Simulation summary

Ba2 Cr1 Mn1 O6 (P4/mmm, #123); r2SCAN meta-GGA (remark: not the ground state); average DOS within approximately ±0.2 eV of the Fermi level: 0.387 states/eV per atom; spin polarisation near the Fermi level: 100 %; maximum atom-resolved spin moment: 2.707 μ_B
ZrVSiGe (Pmm2), on the lattice of ZrTiSiGe; DFT (PBEsol); average DOS within approximately ±0.2 eV of the Fermi level: 0.617 states/eV per atom
C2 Cr1 Mn1 (Amm2, #38); r2SCAN meta-GGA; average DOS within approximately ±0.2 eV of the Fermi level: 0.433 states/eV per atom; Fermi-surface average of vF: 3.844 10⁵ m/s
Ag1 Au6 In2 Pd1 (P3m1, #156); vdW-DF2 (remark: doubtful); average DOS within approximately ±0.2 eV of the Fermi level: 0.335 states/eV per atom
InSn (P63/mmc); PBE+D3(BJ) (remark: doubtful); average DOS within approximately ±0.2 eV of the Fermi level: 0.559 states/eV per atom; Fermi-surface average of vF: 10.71 10⁵ m/s
Ag2 Al4 Pd1 Zn1 (Amm2, #38), -0.8% (010) biaxial strain; WC (remark: doubtful); average DOS within approximately ±0.2 eV of the Fermi level: 0.234 states/eV per atom; E(ε) − E(0): 0.917 meV atom⁻¹
TaNb4N5 (Cm); r2SCAN meta-GGA; average DOS within approximately ±0.2 eV of the Fermi level: 0.072 states/eV per atom
RuRhCo2 (P3m1), +1.5% biaxial strain in the (0001) plane, other dimensions held; DFT-LDA; average DOS within approximately ±0.2 eV of the Fermi level: 1.082 states/eV per atom; Fermi-surface average of vF: 3.586 10⁵ m/s; spin polarisation near the Fermi level: -4.73 %; maximum atom-resolved spin moment: 1.510 μ_B; E(ε) − E(0): 11.00 meV atom⁻¹; ⟨σ∥⟩ (tension positive): 9.875 GPa
double perovskite Sr2FeCoO6 (Fm-3m, #225); DFT (PBEsol); average DOS within approximately ±0.2 eV of the Fermi level: 0.409 states/eV per atom; spin polarisation near the Fermi level: -62.16 %; maximum atom-resolved spin moment: 2.528 μ_B
Cu1 Mg1 Zn1 (Imma, #74), uniaxially strained by +1.2% along [100]; r2SCAN meta-GGA; average DOS within approximately ±0.2 eV of the Fermi level: 0.218 states/eV per atom
Ge3 Si2 Zr1 (I-4m2, #119); DFT (PBEsol); average DOS within approximately ±0.2 eV of the Fermi level: 0.493 states/eV per atom
Ge2 Sc1 Ta1 Te2 (P4mm, #99); r2SCAN meta-GGA; average DOS within approximately ±0.2 eV of the Fermi level: 0.227 states/eV per atom